Compound	Symmetry	Theory	net magnetic moment μ [Bohr magnetons per atom]
Co7Sn	Fm-3m	BEEF-vdW	1.29